Calculated properties

## bilayer of MoSiGeN4 (N-Si-N-Mo-N-Ge-N from the bottom) sliding from AbBcBbA BcCaCcB to AbBcBbA CaAbAaC stacking, anion positions in capital letters, lowest atomic plane first
HSE06-D3(BJ) on r2SCAN+rVV10 geometries results
remark: not checked against measurements
shift in the vacuum electrostatic potential step, Δ(V$_{above}$ − V$_{below}$): -239.7 mV
out-of-plane 2D switchable polarisation (magnitude of ΔP$_z$/2): 1.061 pC/m